crystal & method & result \\
\hline
tetragonal bismuth oxytelluride (103) grown on rhombohedral Ba$_{2}$BiSbO$_{6}$ (11$\bar{2}$0) & r²SCAN+rVV10 with HSE06 band edges & band offset VBM(Bi$_{2}$O$_{2}$Te) − VBM(Ba$_{2}$BiSbO$_{6}$) 1.63 eV; band offset CBM(Bi$_{2}$O$_{2}$Te) − CBM(Ba$_{2}$BiSbO$_{6}$) -0.873 eV \\
R-3m TlBiS2(10-14) on I41/amd Mg2NF(001) & r²SCAN+rVV10 & work of separation 0.928 J/m²; shortest nearest-neighbour distance across the interface 2.44 Å; potential step due to the interface dipole 0.666 eV \\
cubic cesium auride (110) on top of monoclinic SrBi$_{2}$O$_{4}$ (100) & r²SCAN+rVV10 & work of separation 0.416 J/m²; shortest nearest-neighbour distance across the interface 3.20 Å; potential step due to the interface dipole -0.0304 eV \\
tetragonal BaHfN$_{2}$ (001) grown on tetragonal barium titanate (100) & r²SCAN+rVV10 with HSE06 band edges & band offset VBM(BaHfN$_{2}$) − VBM(BaTiO$_{3}$) 0.958 eV; band offset CBM(BaHfN$_{2}$) − CBM(BaTiO$_{3}$) -0.184 eV \\